DFT results

Calculations on substitutional S on the P site at the P-core 90° Shockley partial in InP (indium phosphide) (F$\bar{4}$3m) (Burgers vector 1/6⟨112⟩, line along ⟨110⟩, glide plane (111), core structure: glide set, with the double-period reconstruction, one defect per 16.7 Å of line) with r2SCAN yield a nearest-neighbor distance of S in bulk, q = +1 of 2.65 Å and a net charge on the sulfur atom from Löwdin population analysis, for the bulk defect with total charge +1 of -0.28 e.